{"formula": "MgLa2", "sg": "Cmcm", "case": "(001) facet, 8.6 Å thin film", "xc": "r2SCAN", "remark": "doubtful: the cells may differ in a second way, such as a distortion that only some of them made, so their differences needn't come from the stated change", "distance between the film's outermost nuclei [Å]": 5.890}
{"formula": "YAuAgIn", "sg": "F-43m", "xc": "PET-OMAD-S (machine-learned potential)", "shear modulus (Hill average) [GPa]": 25.15, "Young's modulus (Hill average) [GPa]": 69.10, "elastic constant C11 [GPa]": 108.3, "elastic constant C12 [GPa]": 82.86, "elastic constant C44 [GPa]": 39.53, "Poisson's ratio (Hill average)": 0.374}
{"formula": "TaWAu", "sg": "P4/nmm", "case": "(100) facet, 8.2 Å thin film", "xc": "r2SCAN+SOC", "surface energy [J/m2]": 2.69}
{"formula": "V4W5", "sg": "I4/mmm", "xc": "HSE06", "density of states within about 0.4 eV of the Fermi level [states/eV per atom]": 0.636}
{"formula": "LiCu3ZrSe4", "sg": "P-43m", "xc": "PBEsol", "electron effective mass [m_e]": 0.33}
{"formula": "Ba4In2O", "sg": "P21/m", "case": "neutral In-on-Ba antisite (site 1 of 3), 28-atom cell", "xc": "PBEsol", "density of states within about 0.4 eV of the Fermi level [states/eV per atom]": 0.768}
{"formula": "Pb2Bi2Se5", "sg": "P-3m1", "case": "In at the Pb position (InPb), substitution level 1/8", "xc": "r2SCAN+rVV10", "remark": "doubtful: the moment doesn't fit the electron count, so bands are partly filled on this k-mesh", "calculated widest gap near the Fermi level [eV]": 0.536, "calculated gap between filled and empty levels [eV]": 0.000}
{"formula": "Nb5Au2", "sg": "I4/mmm", "xc": "r2SCAN", "lattice constant a [Å]": 3.374, "lattice constant c [Å]": 21.96}